First-principles data

C15 YIr2 (space group Fd-3m)
functional: PBEsol+SOC
superconducting gap Δ: 0.57 meV
superconducting gap spread: 53 %
superconducting London penetration depth: 130 nm
coherence length ξ: 35 nm
γ (with electron-phonon mass enhancement): 13 mJ/(K² mol of formula units)
D(EF) including both spins: 1.05 per eV per atom

YPd2Si2 (space group I4/mmm)
functional: r2SCAN
superconducting gap Δ: 0.029 meV
superconducting London penetration depth: 42 nm
coherence length ξ: 3700 nm
γ (with electron-phonon mass enhancement): 6.7 mJ/(K² mol of formula units)
D(EF) including both spins: 0.41 per eV per atom
ħΩ_p: 5.6 eV